First-principles data

Within r2SCAN+rVV10, V2Ta3AgO13 in #167 is found to have a formation energy of -2.6 eV per atom.

Within HSE06, Pb2Ca11Ge17O48 in #1 is found to have a formation energy of -2.1 eV per atom.

Within r²SCAN, Sn2Mo3O8 in R3m is found to have a formation energy of -1.9 eV per atom.

AlCoNb in #62 was studied in r²SCAN, where its formation energy equals -0.4 eV per atom.